Q: What does r²SCAN+rVV10 give for the ligand transfer F* + WCl6 → Cl* + WFCl5, which hands Cl to a top Si atom (originally bonded to 3 O and 1 F) on (101) surface of α-cristobalite SiO₂ with 4.9 F/nm² (1.63 nm² cell)?
A: The chlorine-silicon distance in the transition-state geometry, for the bond that forms is 2.39 Å, the tungsten-fluorine distance in the transition-state geometry, for the bond that forms is 2.37 Å, the interatomic W-Cl distance in the activated complex (bond cleaved by the reaction) is 2.57 Å, the interatomic F-Si distance in the activated complex (bond cleaved by the reaction) is 1.70 Å and the lower bound for the TS imaginary mode (magnitude) is 15 cm-1.

Task: estimate the PBEsol on HSE06 geometries result for Y on Hf's site next to interstitial Li in monoclinic HfO2 (P21/c) (charge +1, spin 1/2, about C1 symmetry, nucleus: O with 3 Hf at 2.03 to 2.18 Å, 2.75 Å from the atom with the most spin) (remark: a lower, rearranged state exists).
Answer: isotropic hyperfine interaction with the oxygen-17 nucleus -5.44 MHz, axial component of the ¹⁷O hyperfine tensor, (A∥ − A_iso)/2 -10.3 MHz and spin density integrated over the atom's Voronoi cell 0.065 electrons